According to HSE06, the Au–Se complex (Au_Si–Se_Si) in diamond cubic silicon (charge +2, spin 1/2, about Cs symmetry, nucleus: Si with 4 Si at 2.34 to 2.37 Å, 6.08 Å from the atom with the most spin, mean of 2 alike) (remark: the isotropic part lacks core polarization) has a principal ²⁹Si hyperfine value (smallest in size) of -8.55 MHz, a principal ²⁹Si hyperfine value (middle in size) of -9.53 MHz and a principal ²⁹Si hyperfine value (largest in size) of -23.1 MHz.

At the HSE06 level, Ir on the Si site in α-quartz silica (charge -2, spin 1/2, about C1 symmetry, nucleus: Si with 4 O at 1.58 to 1.65 Å, 2.96 Å from the atom with the most spin) (remark: the isotropic part lacks core polarization) shows a principal ²⁹Si hyperfine value (smallest in size) of -8.54 MHz, a principal ²⁹Si hyperfine value (middle in size) of -9.27 MHz and a principal ²⁹Si hyperfine value (largest in size) of -13.3 MHz.

At the HSE06 level, the F–Sc complex (F_C–Sc_Si) in 4H-silicon carbide (P6_3mc) (4H polytype, charge -1, spin 1/2, on the hexagonal site of Si and the quasi-cubic site of C, about Cs symmetry, nucleus: Si with 4 C at 1.88 to 1.90 Å, 5.18 Å from the atom with the most spin, mean of 2 alike) (remark: the isotropic part lacks core polarization) shows a principal ²⁹Si hyperfine value (smallest in size) of -26.1 MHz, a principal ²⁹Si hyperfine value (middle in size) of -27.1 MHz and a principal ²⁹Si hyperfine value (largest in size) of -32.7 MHz.

According to HSE06, Rh on Si's site in β-Si3N4 (P63/m) (charge -1, spin 1, about C1 symmetry, nucleus: Si with 4 N at 1.66 to 1.75 Å, 3.07 Å from the atom with the most spin) (remark: the isotropic part lacks core polarization) has a principal ²⁹Si hyperfine value (smallest in size) of -6.65 MHz, a principal ²⁹Si hyperfine value (middle in size) of -7.64 MHz and a principal ²⁹Si hyperfine value (largest in size) of -9.32 MHz.